First-principles data

Si(100) 2×1 with both atoms of every dimer bearing one Cl, etch step (*Si)GeCl3 → *SiCl + GeCl2(g) (GeCl2 leaving; once the site has reacted with 2 Cl2; Ge in place of the reacting Si atom), surface unit cell of 1.18 nm² by HSE06-D3(BJ)//r²SCAN+rVV10 with a ωB97M-V cluster correction (remark: not checked against measurements; includes the strain of a crowded layer) => energy change of the surface reaction up to the adsorbed products, without desorption -0.94 eV
surface reaction Al(CH3)3Cl_ads → Al(CH3)2Cl_ads + CH3_ads at the Al/Co-terminated (110) surface of CoAl by RPBE//rev-vdW-DF2 (remark: this method puts whole depositions too far uphill) => reaction energy relative to isolated adsorbed species, without coadsorbate interactions -0.81 eV